(110)-oriented SnFeRuZr surface in F-43m, 6.7 Å thin film by r2SCAN → average nearest-neighbor distance ⟨d_NN⟩ 2.678 angstrom, extent of the slab's atomic coordinates along the surface normal 4.837 angstrom, minimum interatomic distance 2.618 angstrom
Mo2W2Ta in R-3m by HISS → calculated band gap 0.00 eV
AlZnAg2Te4 in I-4, indium on the aluminum site (In_Al), on 1 of 4 sublattice sites by PBEsol → substitutional energy 0.29 eV
Al3Au7La2 in P2/m, silicon on the aluminum site (Si_Al) (next to 2 Al and 6 Au), on 1 of 6 sublattice sites by PET-MAD-S 1.6 (machine-learned potential) → substitutional energy 0.75 eV
TiVO4 in Pmc21, neutral O vacancy (next to 2 Ti and 1 V), 24-atom cell, from the pure elements by r²SCAN+D3(BJ) (remark: doubtful: it includes the strain energy of another functional's geometry) → formation enthalpy 5.03 eV
(110)-oriented SnGa5Ti4 surface in P4/m, 9.0 Å thin film by HSEsol → work function φ 3.71 eV
AuInCr4S8 in F-43m, neutral Cr vacancy, 28-atom cell by MS0 → net μ_spin per cell 18 Bohr magnetons, maximum atom-resolved spin moment 2.943 Bohr magnetons
GaIr3Y2 in P6_3/mmc by HSE06 → electronic density of states near the Fermi level (within about 0.4 eV) 0.422 states/eV per atom
(100)-oriented stannite CdAg2GeSe4 surface in I-42m, 5.9 Å thin film by r2SCAN → conduction band minimum below the vacuum level 4.35 eV
W3Mo3Si2 in R32 by PBEsol → aggregate compressional wave velocity V_P 6.088 km s⁻¹, shear sound speed (polycrystalline) 3.357 km s⁻¹, Debye temperature from elastic wave velocities 456.4 K
InAl2P2Sb in P3m1, Si substituting for P (next to 3 Al and 1 In), 12.5% Si by r²SCAN-L → electronic density of states near the Fermi level (within about 0.4 eV) 0.093 states/eV per atom
RhPt2Ge4 in C2/m by PBEsol → volume 16.5 Å^3/atom
(100)-oriented Ga2PdRhLa surface in P4/nmm, 8.7 Å thin film by r2SCAN → surface energy γ 1.32 J/m2
CaBi in P4/mmm, neutral Bi vacancy, 32-atom cell, Bi-rich by HSE06 (remark: doubtful: it includes the strain energy of another functional's geometry) → formation enthalpy 0.83 eV
(100)-oriented IrTi2Si2 surface in P4/mbm, 9.1 Å thin film by PBEsol → surface energy γ 2.44 J/m2
MoNbS2Se2 in C2/m, sheet, 2-layer by MS1 → electronic density of states near the Fermi level (within about 0.2 eV) 0.480 states/eV per atom
SrNi2F6 in P-31m by r2SCAN → maximum atom-resolved spin moment 1.757 Bohr magnetons
AuPd2 in I4/mmm, neutral boron interstitial (B_i), palladium-rich, 27 atoms/cell by r2SCAN (remark: doubtful) → formation enthalpy -0.90 eV
PdFe2Nb in P4/mmm, neutral antisite niobium on the palladium sublattice (Nb_Pd), calculated in a cell of 32 atoms by r2SCAN → electronic density of states near the Fermi level (within about 0.4 eV) 0.676 states/eV per atom, spin polarization near the Fermi level -57.80 %, net μ_spin per cell 26.1 Bohr magnetons, maximum atom-resolved spin moment 2.430 Bohr magnetons
Ga2CuPtY in P4/nmm, zirconium on the yttrium site (Zr_Y), on 1 of 6 sublattice sites by HSE06 → substitutional energy 1.14 eV
(001)-oriented BeAs2 surface in P2_1/c, 11.0 Å thin film by MS2 → conduction band minimum below the vacuum level 4.82 eV
(100)-oriented CoBaSi2 surface in Pmmn, 3.9 Å thin film by r2SCAN → surface energy γ 1.09 J/m2
Al2LaGe2 in P-3m1 by PBEsol → electronic density of states near the Fermi level (within about 0.2 eV) 0.375 states/eV per atom
PtNaKAs2 in Cmcm by vdW-DF2 → calculated band gap 0.56 eV
Ga3Au4Ba2Sb in P-4m2, arsenic on the antimony site (As_Sb), on 1 of 4 sublattice sites by HSE06 → electronic density of states near the Fermi level (within about 0.4 eV) 0.416 states/eV per atom
Cd3ZnSe3Te in Cm, (010) surface, 10.7 Å film by r2SCAN → ionization potential 5.86 eV
Ga6As5Sb in Pm by PBEsol → calculated highest occupied to lowest unoccupied eigenvalue gap 0.000 eV
In2Al4As3Sb3 in P3m1, neutral Al-on-Sb antisite (site 2 of 3), 48-atom cell by r2SCAN (remark: doubtful) → net μ_spin per cell 0.211 Bohr magnetons, maximum atom-resolved spin moment 0.019 Bohr magnetons
MnPt3 in P63/mmc, (0001) surface, 11.2 Å film by PBEsol → work function φ 5.37 eV
Cu4LuY3C4 in I-42m by r2SCAN → ρ_calc 6.626 g/cm3, average nearest-neighbor distance ⟨d_NN⟩ 2.076 angstrom, unit-cell parameter a 5.281 angstrom, c-axis lattice parameter 13.37 angstrom, Y–neighbour distance averaged over the 4 closest atoms 2.521 angstrom, Lu–neighbour distance averaged over the 4 closest atoms 2.462 angstrom
Ge3Si3N8 in P-6, bismuth on the silicon site (Bi_Si), on 1 of 6 sublattice sites by r2SCAN (remark: doubtful: the k-mesh, or the interpolation on it, may be too coarse) → net μ_spin per cell 0.499 Bohr magnetons, maximum atom-resolved spin moment 0.098 Bohr magnetons
(0001)-oriented Ru2Mo surface in P6_3/mmc, 19.6 Å thin film by HSEsol → calculated band gap 0.00 eV